{"compound": "MnCrAl", "space_group": "#129", "method": "PET-OMat-S (machine-learned potential)", "B0 [GPa]": 173}
{"compound": "Ta4Hf3NbC4", "space_group": "#1", "method": "r2SCAN", "B0 [GPa]": 213}
{"compound": "Zr6PtIn", "space_group": "#200", "method": "PBEsol", "B0 [GPa]": 123}
{"compound": "CaZn2AlSi", "space_group": "Imm2", "method": "HSEsol", "B0 [GPa]": 74}
{"compound": "Co4Al3Ge", "space_group": "#47", "method": "PBEsol", "B0 [GPa]": 194}
{"compound": "Ga2S2Se", "space_group": "#44", "method": "PET-OMAD-S (machine-learned potential)", "B0 [GPa]": 32}
{"compound": "MgRhCuGa", "space_group": "#216", "method": "PET-OMAD-S (machine-learned potential)", "B0 [GPa]": 130}
{"compound": "WNbRuCu", "space_group": "#10", "method": "MACE-MPA-0 (machine-learned potential)", "B0 [GPa]": 241}
{"compound": "ScNbFe4", "space_group": "#216", "method": "PBEsol", "B0 [GPa]": 182}
{"compound": "Nb2HgCl6", "space_group": "#12", "method": "HSE06+D3(BJ)", "B0 [GPa]": 25}
{"compound": "Hf2Se3S", "space_group": "#164", "method": "rVV10", "B0 [GPa]": 36}
{"compound": "Ti3Mo2Rh", "space_group": "#123", "method": "PET-OMat-S (machine-learned potential)", "B0 [GPa]": 174}
{"compound": "SrNiSeO6", "space_group": "#149", "method": "PBEsol", "B0 [GPa]": 116}
{"compound": "RuCu2Al3", "space_group": "P-3m1", "method": "PBEsol", "B0 [GPa]": 159}
{"compound": "Ti2Ta5Hf", "space_group": "#139", "method": "PBEsol", "B0 [GPa]": 167}
{"compound": "Cd2VO4", "space_group": "C2/m", "method": "MACE-MPA-0 (machine-learned potential)", "B0 [GPa]": 108}
{"compound": "Sn5SiC6", "space_group": "#8", "method": "r2SCAN", "B0 [GPa]": 125}
{"compound": "Ti3IrGa5", "space_group": "#189", "method": "PET-OMat-S (machine-learned potential)", "B0 [GPa]": 120}
{"compound": "KVTe3", "space_group": "#20", "method": "r2SCAN", "B0 [GPa]": 20}
{"compound": "SrGe2Se3", "space_group": "#164", "method": "LDA", "B0 [GPa]": 62}
{"compound": "LaIrGe", "space_group": "#194", "method": "PBEsol", "B0 [GPa]": 113}
{"compound": "CuCd2InS4", "space_group": "I-42m", "method": "SevenNet-0 (machine-learned potential)", "B0 [GPa]": 53}
{"compound": "KBaRu2O6", "space_group": "#47", "method": "MACE-MPA-0 (machine-learned potential)", "B0 [GPa]": 158}
{"compound": "TiNbSi2As2", "space_group": "#99", "method": "HSE06", "B0 [GPa]": 157}
{"compound": "NaMg2InSe2S2", "space_group": "Fmm2", "method": "PET-OMAD-S (machine-learned potential)", "B0 [GPa]": 42}
{"compound": "Ca3EuSn8", "space_group": "#164", "method": "r2SCAN", "B0 [GPa]": 41}
{"compound": "BaAg5", "space_group": "F-43m", "method": "PBEsol", "B0 [GPa]": 71}
{"compound": "Nb3W5", "space_group": "#5", "method": "PBEsol", "B0 [GPa]": 268}
{"compound": "Mg2Cd3S4Se", "space_group": "R3m", "method": "MACE-MPA-0 (machine-learned potential)", "B0 [GPa]": 50}
{"compound": "PrTeF", "space_group": "#129", "method": "SevenNet-l3i5 (machine-learned potential)", "B0 [GPa]": 74}
{"compound": "AgNiZn2", "space_group": "#123", "method": "PET-OMat-S (machine-learned potential)", "B0 [GPa]": 115}
{"compound": "Hf3In2Al", "space_group": "#123", "method": "PBEsol", "B0 [GPa]": 112}